{"formula": "huntite-type SmAl3(BO3)4", "case": "temperature: 300", "xc": "Boltzmann equation in r2SCAN", "isotropic average of the lattice thermal conductivity at 300 K at the r2SCAN level [W m⁻¹ K⁻¹]": 10.2, "smallest principal value of the lattice thermal conductivity tensor at 300 K from the Boltzmann transport equation with r²SCAN [W m⁻¹ K⁻¹]": 9.83, "highest-to-lowest directional ratio of lattice thermal conductivity κ_l at 300 K obtained by solving the BTE with r2SCAN force constants": 1.06, "mean phonon Γ/ω at 300 K (r2SCAN BTE) [%]": 1.0, "off-diagonal share of the lattice thermal conductivity at 300 K from r2SCAN Boltzmann transport [%]": 6}